Simulation summary

Within rev-vdW-DF2, atomic oxygen on Pd(100) (O at 1.6 at./nm², strongest binding site) is found to have an O vibrational frequency (lowest of three modes, frozen lattice) of 229 cm⁻¹, a second lowest of the three O normal-mode frequencies in a rigid host of 233 cm⁻¹ and a highest of the three vibrational frequencies of O (host atoms fixed) of 318 cm⁻¹.
A C atom (bonded to 3 H and C) of intact adsorbed BuSH on adsorbate-free (111) surface of CoSi2 with Si/Co/Si as its top three atomic layers (surface coverage 0.91 nm⁻²) was studied in RPBE ΔSCF on r2SCAN+rVV10 geometries (remark: not checked against measurements; the hole is probably overscreened in this small cell), where its core-level C 1s binding-energy shift (relative to C bonded to 3 H and C in gaseous BuSH, after adding the adsorbate-free surface's work function) equals -0.59 eV.
Within r2SCAN+rVV10, the etch step *Ti + *F → TiF(g) (the Ti is an adatom, and takes F from the terrace) on F-covered Ti(0001) (0.8 F atoms per nm² on the terrace) (in-plane supercell area: 1.19 nm2) (remark: r2SCAN+rVV10's magnetism here may be an artefact) is found to have a ΔZPE of the barrier of -0.01 eV.
A substitutional Mn impurity at the Hf site (Mn(Hf)) in monoclinic hafnium oxide (P21/c, #14) (μ_tot(q = -1) = 4 μB, μ_tot(q = -2) = 5 μB) was studied in HISS (remark: other motions may carry the capture; the host also self-traps holes; such barriers missed their lab check, and real ones can be far lower), where its Marcus barrier height for hole trapping at the defect with charge -2 equals 0.37 eV.
Within LAK ΔSCF on r2SCAN geometries, an O atom (of a hydroxyl; neighbours Zn at 2.00 Å (which has 4 O), In at 2.21 Å (5 O), In at 2.27 Å (6 O); H at 0.971 Å; 0.97 Å from the defect) at interstitial H (charge +1; as a hydroxyl; nearest metals Zn at 2.2 Å, Ga at 2.5 Å, In at 2.6 Å, In at 2.9 Å and In at 2.9 Å) in a-InGaZnO (In:Ga:Zn = 3:1:2) (remark: a learned potential made the glass; without the cell's charged background, about 0.2 eV higher per unit of positive charge) is found to have a core-electron binding energy shift ΔCEBE of O 1s from the O mean in the defect-free film of 1.82 eV.
Lu-substituted Al0.75Sc0.25N in the zinc blende structure, with a Lu cation site fraction of 4.17% (relaxed lattice parameters and positions (zero stress), one Al34Sc12Lu2N48 SQS, no configurational averaging) was studied in HSE06 on r2SCAN+rVV10 geometries (remark: this method missed its lab check), where its calculated band gap Eg (counting any defect levels) equals 4.01 eV.
A substitutional Zn impurity at the Ta site (Zn(Ta)) in B-tantalum pentoxide was studied in r2SCAN with HSE06 band edges (remark: the host's gap is unsure; the carriers probably lie mostly on the host's atoms), where its charge-state transition level (2+/+) referenced to the VBM equals 1.45 eV, its charge-state transition level (2+/+) under the CBM equals 3.29 eV, its charge-state transition level (+/3−) referenced to the VBM equals 1.46 eV and its charge-state transition level (+/3−) under the CBM equals 3.28 eV.
Within optB88-vdW//rev-vdW-DF2, the reaction Ti(CH3NCH2)(N(CH3)2)2(Cp)* → Ti(N(CH3)2)2(Cp)* + CH3NCH2* on Si-terminated C49-TiSi2(021) (axes a < c < b) (remark: the same calculation in rev-vdW-DF2 missed its lab check) is found to have an ETS − EIS, with the adsorbed reactant as initial state of 1.02 eV.
Within HSE06 ΔSCF on r2SCAN+rVV10 geometries, an O atom (in Cl3HOTa; bonded to H and Ta) of the adsorbed product of the step O-TaCl4* + H2O → O-TaCl3(OH)* + HCl (earlier: TaCl5 binds at O-H and loses Cl as HCl) on a-InGaZnO4 functionalized with OH at 6.9 groups/nm² (surface coverage 0.86 nm⁻²) (remark: not checked against measurements; one small patch, and a learned potential made the glass; the surface is metastable, as it has a lower form; the product may have lower forms) is found to have a shift in O 1s core ionisation energy relative to oxygen attached to 2 H in H2O gas of -2.87 eV.
Al(CH3)2Cl* on Al/Rh-terminated RhAl(110) was studied in rev-vdW-DF2 (remark: this method missed its lab check), where its energy of adsorption (negative = exothermic) equals -1.62 eV and its energy of formation from Al(s), CH4(g), HCl(g) and H2(g) equals -1.48 eV.
Within HSE06-D3(BJ)//r2SCAN+rVV10, the reaction O-H* + SiH2Me2 → O-SiHMe2* + H2 (first ligand exchange) on OH-covered a-SiO2 with 4.1 OH sites per nm² (computational cell spanning 1.45 nm^2) (remark: r2SCAN+rVV10 missed its lab check on barriers; one patch of a glass that a learned potential made) is found to have a reaction barrier with respect to the adsorbed initial state of 1.68 eV, an ETS relative to the separated reactants of 0.96 eV, a reverse barrier from the adsorbed products of 2.26 eV and an overall energy barrier including desorption (largest rise from any state to a subsequent one) of 1.68 eV.
Within r2SCAN + Landauer transport, Ru-decorated Σ5 (210)[001] symmetric tilt GB in face-centred cubic Cu (substitutional at Cu site, 7.0 solute atoms/nm²) (remark: this method missed its lab check on pure metals' clean boundaries; what a magnetic solute adds depends strongly on the functional; the functionals differ on the solute's moment; may not be converged) is found to have a specific resistance, ↑ spin channel only of 0.790 fΩ m² and a spin-down channel area-specific resistance of 1.95 fΩ m².